r²SCAN with HSE06 band edges predicts that an oxygen-on-nitrogen substitution in Sr3GaN3 in P6_3/m (growth conditions most conducive to defect formation) (remark: further charges may be stable) has a midgap formation energy of 0.10 eV.
r²SCAN with HSE06 band edges gives phosphorus on a lattice site in open-framework silicon (Si24) (at (0, 0.03, 0.09), Wyckoff 8f, defect E_form minimized over allowed chemical potentials) (remark: further charges may be stable) a midgap formation energy of 0.46 eV.
r²SCAN with HSE06 band edges predicts that an iron-on-silicon substitution in benitoite-type BaSi4O9 (2c site (1/3, 2/3, 0), most favorable growth conditions for the defect) has a midgap formation energy of 0.41 eV.
r²SCAN with HSE06 band edges predicts that a tungsten interstitial in Lu2WO6 in P2_12_12_1 (growth conditions most conducive to defect formation) (remark: further charges may be stable; From another starting structure this defect rearranged the whole cell, so a lower form exists, its energies are upper limits, and its levels may be wrong) has a midgap formation energy of 0.36 eV.
r²SCAN with HSE06 band edges gives a nitrogen-on-oxygen substitution in Bi2P4O13 in C2/c (lattice site 4e (0, 0.27, 0.25), growth environment where the defect forms most readily) a midgap formation energy of 1.33 eV.
r²SCAN with HSE06 band edges predicts that calcium on the magnesium site in CaMg3SiN4 in I4_1/a (at (0.01, 0.38, 0.32), Wyckoff 16f, defect E_form minimized over allowed chemical potentials) has a midgap formation energy of 0.64 eV.
r²SCAN+rVV10 with HSE06 band edges predicts that a gadolinium-on-silver substitution in AgIn2AsS2 in I-4m2 (growth conditions most conducive to defect formation) (remark: further charges may be stable) has a midgap formation energy of 0.90 eV.
r²SCAN with HSE06 band edges predicts that a tungsten-on-vanadium substitution in strontium pyrovanadate (Sr2V2O7) in C2/m (growth conditions most conducive to defect formation) has a midgap formation energy of 0.68 eV.
r²SCAN with HSE06 band edges predicts that a lithium-on-cadmium substitution in Na3Cd2AsO6 in C2/m (growth conditions most conducive to defect formation) (remark: further charges may be stable) has a midgap formation energy of 0.65 eV.
r²SCAN with HSE06 band edges gives interstitial Ba in Ba3In2O6 in I4/mmm (in the growth that favours it most) (remark: further charges may be stable) a midgap formation energy of 0.94 eV.
r²SCAN with HSE06 band edges gives a thulium-on-lanthanum substitution in LaV2O6(IO3) in Pbcm (in equilibrium with the host's decomposition products) a midgap formation energy of 0.66 eV.
r²SCAN with HSE06 band edges gives an oxygen interstitial in wolframite-type scandium niobate (growth conditions most conducive to defect formation) a midgap formation energy of 2.76 eV.